First-principles data

hybrid DFT (HSE06) predicts that Rb2Cd2F4BrCl (I4mm) has a theoretical band gap of 4.52 eV.
DFT-LDA predicts that Nb2AlN (#166) has an electronic DOS in a window of about ±0.2 eV centered on the Fermi energy of 0.721 states/eV per atom and a ⟨vF⟩ of 2.577 10⁵ m/s.
evGW0@r2SCAN gives SnPbSeTe (#186) a theoretical lowest direct bandgap of 1.250 eV.
DFT (PBEsol) predicts that B2 PtAl has a volume per atom of 14.4 Å3/atom.
hybrid DFT (HSE06) gives Ba2TiSnS6 (#148) an E_form of -1.43 eV/atom.
vdW-DF3-opt2 predicts that CsScS2 (#194) has a theoretical band gap of 1.58 eV.
DFT (PBEsol) gives AlGaSTe2 (#9) a conduction-band effective mass of 0.33 m0.
evGW@r2SCAN gives ZrGe4SiN8 (#160) a theoretical lowest direct bandgap of 2.631 eV.